- (0001)-cut slab of B4 (wurtzite, P63mc) GaN with 6 cationic layers and vacuum on both sides, (2×2) surface cell, OH⁻ on the positive face and H⁺ on the negative face, 1 of each added per 35 Å²: r2SCAN+rVV10 (remark: not checked against measurements; without spin, though a triplet is lower in r2SCAN+rVV10; includes the effect of the field from its faces' net charge; it may have no barrier to the lower form; only metastable) half the slab's total excess 2D stress along the 6.37 Å lattice vector (tensile positive) -1.77 N/m, excess stress per surface transverse to the 6.37 Å cell edge (positive values tensile) -1.30 N/m, per-face excess shear stress magnitude along the 6.37 Å cell vector 0.41 N/m